First-principles data

We ran LAK on r2SCAN geometries on a Ga atom (bonded to 4 O; 3.22 Å from the defect) at an O vacancy (charge 0; the missing O was bonded to 2 Ga and 1 Zn; nearest metals Ga at 1.5 Å, Ga at 1.8 Å, Ga at 3.2 Å, Zn at 3.3 Å and Zn at 3.4 Å) in In-Ga-Zn oxide (amorphous, 1:1:2 metal atomic ratio) (remark: such values missed their lab check; a learned potential made the glass; includes a lasting rearrangement of the glass; the sign means little, as η is near 1) and found that its quadrupole coupling C_Q of ⁷¹Ga is 14.3 MHz. We ran HSE06+rVV10 on r2SCAN+rVV10 geometries on one Ru atom on free-standing monolayer 1H-WSe2 with one Se vacancy in the upper face (remark: not checked against measurements; from below, a trap on the path costs more to leave; assumes that the spin changes freely) and found that its barrier to pass through the sheet from where it lands (from above) is 4.10 eV and its barrier to pass through the sheet from where it lands (from below) is 1.27 eV. We ran transition-state theory on RPBE//r2SCAN+rVV10 on the etch step *WO2 + *O → WO3(g) (the W is an adatom, and takes O from the terrace) on (110) surface of tungsten carrying 8.0 O per nm² on the terrace (simulation cell with a 1.13 nm² cross-section parallel to the surface) (remark: not checked against measurements; a higher saddle may lie on the way; the products lie above the transition state) and found that its log10 of the rate constant of crossing the barrier in s⁻¹ (25 °C) is 0.2, its log10 of the rate constant of crossing the barrier in s⁻¹ (250 °C) is 5.8 and its log10 of the rate constant of crossing the barrier in s⁻¹ (600 °C) is 8.8. We ran r2SCAN+rVV10 on a free-standing (101) film of 6 cation layers cut from rutile (P42/mnm) SnO2 (in-plane lattice relaxed, with areas as cut, bare) (remark: not checked against measurements) and found that its lower principal in-plane strain from the bulk's lattice (positive if tensile) is -1.63 %, its higher principal in-plane strain from the bulk's lattice (positive if tensile) is -0.86 % and its energy gained by relaxing the in-plane lattice is 10.3 meV per cation. We ran ωB97M-V//ωB97X-D3(BJ) on the gas-phase dissociative electron attachment e⁻ + GeMe3(OSiMe3) → GeMe2(OSiMe3)⁻ + CH3 (remark: not checked against measurements) and found that its thermochemical threshold energy at 0 K is 1.71 eV. We ran transition-state theory on optB88-vdW//r2SCAN+rVV10 on the reaction O-H* + Hf(MeCp)2Me(OMe) → O-Hf(MeCp)2(OMe)* + CH4 (Hf(MeCp)2Me(OMe) = methoxo(methyl)bis(methylcyclopentadienyl)hafnium) on amorphous MoO3 with an OH density of 4.1 nm⁻², as a model of native Mo oxide (lateral cell area 1.46 nm², under 10 Pa of gas) (remark: r2SCAN+rVV10 missed its lab check on sticking probabilities; a lower, reacted state exists; an electron probably moves on adsorption; an upper limit; from a constrained structure, not a true saddle; one patch of a glass that a learned potential made; with estimated vibrations) and found that its log10 of the net rate per site in s⁻¹, ignoring competing reactions (150 °C) is 1.5, its log10 of the net rate per site in s⁻¹, ignoring competing reactions (250 °C) is 0.6, its log10 of the net rate per site in s⁻¹, ignoring competing reactions (350 °C) is -0.1 and its log10 of the net rate per site in s⁻¹, ignoring competing reactions (450 °C) is -0.7. When one He atom in organosilicate glass (SiCOH) with one methyl group to three Si (modelled as Si30C10O55H30) (at one cell's bottleneck, in a ring of 13 Si and 13 O atoms, centred 1.6 Å from the nearest atom of the undisturbed glass, closest contact He to H 2.15 Å) is calculated with r2SCAN+rVV10 (remark: the glass is a bond-switching model), the length of the hop over the barrier is 5.1 Å, the largest net move of an atom of the glass in the hop over the barrier is 0.1 Å, the barrier of that single hop from its shallower side (at coarser settings) is 0.16 eV and the barrier of that single hop from its deeper side (at coarser settings) is 0.20 eV. When CCH2CH2CCCH2CHC(ads) → CCH2CH2CCCHCHC(ads) + H(ads) on the Ir(111) surface is calculated with optB88-vdW//rev-vdW-DF2 (remark: not checked against measurements), the reaction energy (each species adsorbed separately) is 0.02 eV. We ran detailed balance with unit sticking on r2SCAN+rVV10//rev-vdW-DF2 on Al(C2H5)2Cp adsorbed on Al/Rh-terminated RhAl(110) (remark: the same calculation in rev-vdW-DF2 missed its lab check on binding energies) and found that its log10 of the desorption rate constant in s⁻¹ (200 °C) is -11.1, its log10 of the desorption rate constant in s⁻¹ (300 °C) is -5.5 and its log10 of the desorption rate constant in s⁻¹ (400 °C) is -1.7. When the surface reaction Co(cyclo[C(CHCH3)CHCHCHCH])(ads) → Co(ads) + cyclo[C(CHCH3)CHCHCHCH](ads) on CoAl(110) (Al/Co termination) is calculated with harmonic transition-state theory on RPBE//rev-vdW-DF2 (remark: may include the slab's own magnetism; the program warned about an electronic state; the barrier may be far too high, as the path may not begin at the reactant's lowest pose), the log10 of the backward rate constant in s⁻¹ (300 °C, per site at unit coverages) is 7.6. We ran transition-state theory on HSE06-D3(BJ)//r2SCAN+rVV10 on the reaction O-H* + Mo(MeCp)(CO)2(NO) → O-Mo(CO)2(NO)* + MeCpH (Mo(MeCp)(CO)2(NO) = dicarbonyl(methylcyclopentadienyl)(nitrosyl)molybdenum) at a full inhibitor layer of acetylacetone (enol) (bound by Hacac + OH* → C5H7O2* + H2O; 3.6 per nm²) on amorphous Al2O3 surface with an OH density of 7.2 nm⁻² (lateral cell area 1.11 nm², under 10 Pa of gas) (remark: not checked against measurements; a surface atom is drawn up, over an unknown barrier; an unconfirmed saddle; one patch of a glass that a learned potential made; the slab has a lower form; with estimated vibrations) and found that its log10 of the rate constant of the reaction from the adsorbed state in s⁻¹ (250 °C) is -16.4. We ran PBEsol ΔSCF on r2SCAN geometries on the Al–vacancy complex (Al_Si–Vac_N) in β-silicon nitride (charge 0, on the N site with 3 Si at 1.73 Å, atom: N with 2 Si at 1.69 to 1.70 Å and 1 Al at 1.81 Å, 1.8 Å from the defect) (remark: such values missed their lab check) and found that its core-level N 1s binding-energy shift (relative to the same site in the perfect crystal) is -0.70 eV and its core-level N 1s binding-energy shift (relative to the mean over N's sites in the perfect crystal) is -0.60 eV. When the reaction InI* + F* + SiI4(g) → InI2* + SiFI3(g) at a top In atom (originally bonded to 3 O and 3 F) on fluorinated bixbyite In2O3(111), with 3.4 F per nm² (1.78 nm² cell) is calculated with rev-vdW-DF2//r2SCAN+rVV10 (remark: not checked against measurements; a state may be metastable), the reaction energy of the ligand's uptake is -0.87 eV. When the gas-phase reaction Hf(CH3O)3Cp + HOSiH2OSiH2OH → Hf(OSiH2OSiH2OH)(CH3O)2Cp + CH3OH (path: direct proton transfer from the second OH; second reactant: a molecular model of a pair of neighbouring silanols; surface modeled: silica) is calculated with transition-state theory with Eckart tunneling on ωB97M-V//ωB97X-D3(BJ) (remark: not checked against measurements; overstated, as the saddle lies below the reactants), the log10 of the rate constant in cm³ molecule⁻¹ s⁻¹ (100 °C, high-pressure limit) is -11.5, the log10 of the rate constant in cm³ molecule⁻¹ s⁻¹ (200 °C, high-pressure limit) is -12.9, the log10 of the rate constant in cm³ molecule⁻¹ s⁻¹ (300 °C, high-pressure limit) is -13.9 and the log10 of the rate constant in cm³ molecule⁻¹ s⁻¹ (400 °C, high-pressure limit) is -14.5. We ran r2SCAN molecular dynamics on one impact of a neutral 5 eV Ar atom on graphite(0001) (incident at 60° from the normal, on a line that passes 1.42 Å from C at the top and 1.17 Å from C at the top, slab at 0 K) (remark: not checked against measurements; one trajectory, not a mean) and found that its exit angle of the reflected Ar (from the normal) is 67 degrees and its scattering angle of the reflected Ar (from its incident direction) is 53 degrees. When the gas-phase reaction PMeCl2 → PCl2 + Me is calculated with CCSD(T)//PBE0-D3(BJ), the bond dissociation enthalpy at 298 K is 291.7 kJ/mol.